| compound | system | method | remark | result |
|---|---|---|---|---|
| bare W(110) | inhibitor layer of imidazole (bound by imidazole → C3H3N2* + ½ H2), 1.48 nm² cell | r²SCAN+rVV10 | this method missed its lab check on layers' densities and losses | stepwise reaction energy per added molecule for a coverage increase from 4 to 4.7 molecules/nm² -1.60 eV; stepwise reaction energy per added molecule for a coverage increase from 4.7 to 5.4 molecules/nm² -0.99 eV; stepwise reaction energy per added molecule for a coverage increase from 5.4 to 6.1 molecules/nm² -0.48 eV; stepwise reaction energy per added molecule for a coverage increase from 6.1 to 6.7 molecules/nm² 0.87 eV |
| hydroxylated α-Al₂O₃(0001) (15.3 bridging OH/nm²) | ordered monolayer of the aminosilane C10H17NSi (O-H* + R-SiMe2(NMe2) → O-SiMe2R* + HNMe2, R = phenyl) | BEEF-vdW on rev-vdW-DF2 geometries | not checked against measurements; a small difference, which magnifies errors; at one density or more, includes a rearrangement of the surface | ΔE_rxn per additional molecule for a coverage change from 2.56 to 3.41 nm⁻² (exothermic if negative) 5.0 eV |
| hydroxylated (0001) surface of α-quartz SiO₂ (geminal silanols, 9.7 OH/nm²) | ordered monolayer of the silanetriol C11H26O4Si (O-H* + R-Si(OH)3 → O-Si(OH)2R* + H2O, R = 11-hydroxyundecyl) | rev-vdW-DF2 | not checked against measurements; the silanes aren't cross-linked; a small difference, which magnifies errors; at one density or more, includes a rearrangement of the surface | ΔE_rxn per additional molecule for a coverage change from 3.25 to 4.87 nm⁻² (exothermic if negative) -1.4 eV |
| bare Cu(100) surface | ordered monolayer of the phosphonic acid C12H11O3P (R-PO(OH)2 → RPO3H* + ½ H2, R = biphenyl-4-yl) | BEEF-vdW on rev-vdW-DF2 geometries | not checked against measurements; a small difference, which magnifies errors | ΔE_rxn per additional molecule for a coverage change from 3.94 to 4.51 nm⁻² (exothermic if negative) -0.3 eV |
| bare TiN(100) | ordered monolayer of the sulfonic acid C12H26O3S (R-SO3H → RSO3* + ½ H2, R = dodecyl) | BEEF-vdW on rev-vdW-DF2 geometries | not checked against measurements; a small difference, which magnifies errors | ΔE_rxn per additional molecule for a coverage change from 3.20 to 3.74 nm⁻² (exothermic if negative) 0.0 eV; ΔE_rxn per additional molecule for a coverage change from 3.74 to 4.48 nm⁻² (exothermic if negative) -4.1 eV |
| bare monoclinic HfO₂(1̄11) substrate | ordered monolayer of the thiol C12H23F3S (R-SH → RS* + H*, R = 12,12,12-trifluorododecyl, H* on a surface anion) | BEEF-vdW on rev-vdW-DF2 geometries | not checked against measurements; a small difference, which magnifies errors; at one density or more, protons moved, so the layer isn't quite the equation's product | ΔE_rxn per additional molecule for a coverage change from 2.29 to 4.58 nm⁻² (exothermic if negative) -0.2 eV |
| amorphous Si₃N₄ with 4.3 NH₂ and 4.3 NH per 100 Å² of surface | inhibitor layer of 2,2,6,6-tetramethyl-3,5-heptanedione (enol) (bound by Hthd + NH2* → C11H19O2* + NH3), 1.16 nm² surface unit cell | ωB97M-V//r²SCAN+rVV10 | r2SCAN+rVV10 missed its lab check on layers' densities and losses; one patch of a glass that a learned potential made; the slab has a lower form; this layer may not form | stepwise reaction energy per added molecule for a coverage increase from 0 to 0.9 molecules/nm² -0.70 eV; stepwise reaction energy per added molecule for a coverage increase from 0.9 to 1.7 molecules/nm² -0.76 eV; stepwise reaction energy per added molecule for a coverage increase from 1.7 to 2.6 molecules/nm² 3.15 eV |
| bare Mo(110) | inhibitor layer of FC6H4NH2 (bound by FC6H4NH2 → C6H5NF* + ½ H2), 1.54 nm² cell | optB88-vdW//r²SCAN+rVV10 | r2SCAN+rVV10 missed its lab check on layers' densities and losses; the full layer is bonded otherwise than a lone molecule | stepwise reaction energy per added molecule for a coverage increase from 2 to 2.6 molecules/nm² -1.64 eV; stepwise reaction energy per added molecule for a coverage increase from 2.6 to 3.3 molecules/nm² -0.52 eV |
| bare monoclinic WO₃(001) substrate | ordered monolayer of the thiol C4H10S (R-SH → RS* + H*, R = butyl, H* on a surface anion) | rev-vdW-DF2 | not checked against measurements; a small difference, which magnifies errors; at one density or more, protons moved, so the layer isn't quite the equation's product | ΔE_rxn per additional molecule for a coverage change from 1.84 to 3.69 nm⁻² (exothermic if negative) -1.3 eV |
| bare anatase TiO2(101) | ordered monolayer of the phosphonic acid C11H25O4P (R-PO(OH)2 → RPO3H* + H*, R = 11-hydroxyundecyl, H* on a surface anion) | r²SCAN+rVV10 on rev-vdW-DF2 geometries | not checked against measurements; a small difference, which magnifies errors; at one density or more, protons moved, so the layer isn't quite the equation's product | ΔE_rxn per additional molecule for a coverage change from 3.45 to 5.17 nm⁻² (exothermic if negative) -2.6 eV |
| native copper oxide modeled as Cu₂O(100) with 5.6 bridging OH nm⁻² | inhibitor layer of acetylacetone (enol) (bound by Hacac + OH* → C5H7O2* + H2O), 1.43 nm² surface unit cell | HSE06-D3(BJ)//r²SCAN+rVV10 | r2SCAN+rVV10 missed its lab check on layers' densities and losses | stepwise reaction energy per added molecule for a coverage increase from 0 to 0.7 molecules/nm² -0.29 eV; stepwise reaction energy per added molecule for a coverage increase from 0.7 to 1.4 molecules/nm² -0.34 eV; stepwise reaction energy per added molecule for a coverage increase from 1.4 to 2.1 molecules/nm² -0.41 eV; stepwise reaction energy per added molecule for a coverage increase from 2.1 to 2.8 molecules/nm² -0.51 eV; stepwise reaction energy per added molecule for a coverage increase from 2.8 to 3.5 molecules/nm² 1.30 eV |
| m-ZrO₂(1̄11) hydroxylated with 4.5 bridging OH nm⁻² | inhibitor layer of trimethoxy(propyl)silane (bound by Si(nPr)(OMe)3 + H* → SiC5H13O2* + CH4O), 1.33 nm² surface unit cell | optB88-vdW//r²SCAN+rVV10 | r2SCAN+rVV10 missed its lab check on layers' densities and losses; sensitive to the site | stepwise reaction energy per added molecule for a coverage increase from 0 to 0.8 molecules/nm² -1.65 eV; stepwise reaction energy per added molecule for a coverage increase from 0.8 to 1.5 molecules/nm² -1.76 eV; stepwise reaction energy per added molecule for a coverage increase from 1.5 to 2.3 molecules/nm² -1.91 eV; stepwise reaction energy per added molecule for a coverage increase from 2.3 to 3 molecules/nm² 0.45 eV |
| clean Ru(0001) surface | inhibitor layer of methanesulfonic acid (bound by MeSO3H → CH3SO3* + ½ H2), 1.57 nm² surface unit cell | r²SCAN+rVV10 | this method missed its lab check on layers' densities and losses | stepwise reaction energy per added molecule for a coverage increase from 3.8 to 4.4 molecules/nm² -2.24 eV; stepwise reaction energy per added molecule for a coverage increase from 4.4 to 5.1 molecules/nm² -2.19 eV; stepwise reaction energy per added molecule for a coverage increase from 5.1 to 5.7 molecules/nm² -1.25 eV; stepwise reaction energy per added molecule for a coverage increase from 5.7 to 6.3 molecules/nm² 0.96 eV |
| bare Co(0001) | ordered monolayer of the amine C8H19N (R-NH2 → RNH2*, R = octyl) | BEEF-vdW on rev-vdW-DF2 geometries | not checked against measurements; a small difference, which magnifies errors | ΔE_rxn per additional molecule for a coverage change from 3.81 to 4.76 nm⁻² (exothermic if negative) -1.2 eV; ΔE_rxn per additional molecule for a coverage change from 4.76 to 5.44 nm⁻² (exothermic if negative) -0.2 eV |